Computed values

Sc3Mg2Pd2 (C2/m)
functional: r²SCAN
plasma frequency: 3.05 eV
RMS Fermi velocity: 3.11 ×10⁵ m/s
ρ0 × λ: 17.8 ×10⁻¹⁶ Ω m²
min. plasma freq.: 2.53 eV
ωp,max: 3.58 eV
best-axis ρλ: 13.1 ×10⁻¹⁶ Ω m²

Sc2Pd5Si3 (Cmc21)
functional: r²SCAN
plasma frequency: 2.33 eV
RMS Fermi velocity: 2.66 ×10⁵ m/s
ρ0 × λ: 25.8 ×10⁻¹⁶ Ω m²
min. plasma freq.: 1.20 eV
ωp,max: 3.26 eV
best-axis ρλ: 13.6 ×10⁻¹⁶ Ω m²

ScTiRh6 (P4/mmm)
functional: r²SCAN
plasma frequency: 5.60 eV
RMS Fermi velocity: 4.40 ×10⁵ m/s
ρ0 × λ: 7.70 ×10⁻¹⁶ Ω m²
min. plasma freq.: 5.22 eV
ωp,max: 5.77 eV
best-axis ρλ: 7.34 ×10⁻¹⁶ Ω m²

Au7In2Bi (Cmmm)
functional: r²SCAN
plasma frequency: 5.11 eV
RMS Fermi velocity: 8.14 ×10⁵ m/s
ρ0 × λ: 16.4 ×10⁻¹⁶ Ω m²
min. plasma freq.: 4.77 eV
ωp,max: 5.34 eV
best-axis ρλ: 15.3 ×10⁻¹⁶ Ω m²

Sr2Pd6ZnB (R-3m)
functional: r²SCAN
plasma frequency: 3.54 eV
RMS Fermi velocity: 5.57 ×10⁵ m/s
ρ0 × λ: 23.1 ×10⁻¹⁶ Ω m²
min. plasma freq.: 3.42 eV
ωp,max: 3.77 eV
best-axis ρλ: 19.6 ×10⁻¹⁶ Ω m²

Rh3ZnAl2 (P4/mmm)
functional: r²SCAN
plasma frequency: 4.98 eV
RMS Fermi velocity: 7.74 ×10⁵ m/s
ρ0 × λ: 16.8 ×10⁻¹⁶ Ω m²
min. plasma freq.: 4.29 eV
ωp,max: 5.30 eV
best-axis ρλ: 14.9 ×10⁻¹⁶ Ω m²

Zr4Ti3 (P63/m)
functional: r²SCAN
plasma frequency: 2.51 eV
RMS Fermi velocity: 2.22 ×10⁵ m/s
ρ0 × λ: 18.8 ×10⁻¹⁶ Ω m²
min. plasma freq.: 2.14 eV
ωp,max: 3.11 eV
best-axis ρλ: 12.6 ×10⁻¹⁶ Ω m²

TiRhAl (P63/mmc)
functional: r²SCAN
plasma frequency: 3.71 eV
RMS Fermi velocity: 4.39 ×10⁵ m/s
ρ0 × λ: 16.8 ×10⁻¹⁶ Ω m²
min. plasma freq.: 3.09 eV
ωp,max: 3.99 eV
best-axis ρλ: 14.3 ×10⁻¹⁶ Ω m²

La3ZnGa2 (P4/mmm)
functional: r²SCAN
plasma frequency: 3.27 eV
RMS Fermi velocity: 3.90 ×10⁵ m/s
ρ0 × λ: 21.8 ×10⁻¹⁶ Ω m²
min. plasma freq.: 3.23 eV
ωp,max: 3.36 eV
best-axis ρλ: 18.8 ×10⁻¹⁶ Ω m²

Ir3Te4Se2 (C2/m)
functional: r²SCAN
plasma frequency: 2.01 eV
RMS Fermi velocity: 4.22 ×10⁵ m/s
ρ0 × λ: 54.8 ×10⁻¹⁶ Ω m²
min. plasma freq.: 1.45 eV
ωp,max: 2.30 eV
best-axis ρλ: 43.8 ×10⁻¹⁶ Ω m²

CaNiAl9 (P63/mmc)
functional: r²SCAN
plasma frequency: 4.63 eV
RMS Fermi velocity: 7.18 ×10⁵ m/s
ρ0 × λ: 17.3 ×10⁻¹⁶ Ω m²
min. plasma freq.: 4.51 eV
ωp,max: 4.86 eV
best-axis ρλ: 16.4 ×10⁻¹⁶ Ω m²

Hf2Pt9Au (P4/mmm)
functional: r²SCAN
plasma frequency: 4.29 eV
RMS Fermi velocity: 4.19 ×10⁵ m/s
ρ0 × λ: 12.6 ×10⁻¹⁶ Ω m²
min. plasma freq.: 3.34 eV
ωp,max: 4.70 eV
best-axis ρλ: 10.9 ×10⁻¹⁶ Ω m²

MgInGa6 (P4/mmm)
functional: r²SCAN
plasma frequency: 8.79 eV
RMS Fermi velocity: 12.2 ×10⁵ m/s
ρ0 × λ: 8.30 ×10⁻¹⁶ Ω m²
min. plasma freq.: 8.37 eV
ωp,max: 9.00 eV
best-axis ρλ: 7.95 ×10⁻¹⁶ Ω m²

FeIr4Zn2Ge (P4/mmm)
functional: r²SCAN
plasma frequency: 4.62 eV
RMS Fermi velocity: 8.15 ×10⁵ m/s
ρ0 × λ: 19.9 ×10⁻¹⁶ Ω m²
min. plasma freq.: 4.13 eV
ωp,max: 4.85 eV
best-axis ρλ: 18.1 ×10⁻¹⁶ Ω m²

BiRh3Te5 (P2/m)
functional: r²SCAN
plasma frequency: 2.92 eV
RMS Fermi velocity: 3.82 ×10⁵ m/s
ρ0 × λ: 23.7 ×10⁻¹⁶ Ω m²
min. plasma freq.: 2.36 eV
ωp,max: 3.38 eV
best-axis ρλ: 18.7 ×10⁻¹⁶ Ω m²

CoPt9Zn2 (P4/mmm)
functional: r²SCAN
plasma frequency: 4.70 eV
RMS Fermi velocity: 4.06 ×10⁵ m/s
ρ0 × λ: 9.76 ×10⁻¹⁶ Ω m²
min. plasma freq.: 4.03 eV
ωp,max: 5.01 eV
best-axis ρλ: 8.63 ×10⁻¹⁶ Ω m²

VRhSb (F-43m)
functional: r²SCAN
plasma frequency: 2.43 eV
RMS Fermi velocity: 2.63 ×10⁵ m/s
ρ0 × λ: 23.8 ×10⁻¹⁶ Ω m²

Ti3Ir2Ga3 (P-62m)
functional: r²SCAN
plasma frequency: 2.12 eV
RMS Fermi velocity: 3.25 ×10⁵ m/s
ρ0 × λ: 37.5 ×10⁻¹⁶ Ω m²
min. plasma freq.: 1.68 eV
ωp,max: 2.79 eV
best-axis ρλ: 24.1 ×10⁻¹⁶ Ω m²

Ca3PtZn3 (C2/m)
functional: r²SCAN
plasma frequency: 3.49 eV
RMS Fermi velocity: 4.52 ×10⁵ m/s
ρ0 × λ: 20.6 ×10⁻¹⁶ Ω m²
min. plasma freq.: 2.78 eV
ωp,max: 4.05 eV
best-axis ρλ: 16.0 ×10⁻¹⁶ Ω m²

La2NiGa7 (P-4m2)
functional: r²SCAN
plasma frequency: 3.37 eV
RMS Fermi velocity: 4.80 ×10⁵ m/s
ρ0 × λ: 22.3 ×10⁻¹⁶ Ω m²
min. plasma freq.: 2.36 eV
ωp,max: 3.77 eV
best-axis ρλ: 18.1 ×10⁻¹⁶ Ω m²

Mg4Ir3Cu (I4/mmm)
functional: r²SCAN
plasma frequency: 5.56 eV
RMS Fermi velocity: 6.59 ×10⁵ m/s
ρ0 × λ: 12.0 ×10⁻¹⁶ Ω m²
min. plasma freq.: 5.34 eV
ωp,max: 5.67 eV
best-axis ρλ: 11.2 ×10⁻¹⁶ Ω m²

Rb2Hg2SnI4 (I4/mmm)
functional: r2SCAN+rVV10
plasma frequency: 0.84 eV
RMS Fermi velocity: 4.42 ×10⁵ m/s
ρ0 × λ: 335 ×10⁻¹⁶ Ω m²
min. plasma freq.: 0.61 eV
ωp,max: 1.18 eV
best-axis ρλ: 219 ×10⁻¹⁶ Ω m²

Sc4NiRh (C2/c)
functional: r²SCAN
plasma frequency: 2.19 eV
RMS Fermi velocity: 2.02 ×10⁵ m/s
ρ0 × λ: 22.8 ×10⁻¹⁶ Ω m²
min. plasma freq.: 1.58 eV
ωp,max: 2.75 eV
best-axis ρλ: 15.6 ×10⁻¹⁶ Ω m²

Sc2SbS (Pnma)
functional: r²SCAN
plasma frequency: 2.25 eV
RMS Fermi velocity: 3.47 ×10⁵ m/s
ρ0 × λ: 35.0 ×10⁻¹⁶ Ω m²
min. plasma freq.: 1.48 eV
ωp,max: 2.55 eV
best-axis ρλ: 26.3 ×10⁻¹⁶ Ω m²